| Crystal | Space group | Case | Theory | Result |
|---|---|---|---|---|
| TeSe3O | No. 1 | uniaxial strain ε = +3% along [010] | PET-OMAD-S (machine-learned potential) | mean atomic volume 24.5 Å3/atom |
| cesium sodium titanium chloride Cs2NaTiCl6 | No. 225 | under an applied pressure of 6 GPa | SOGGA11 | net spin moment 0.10 Bohr magnetons per atom |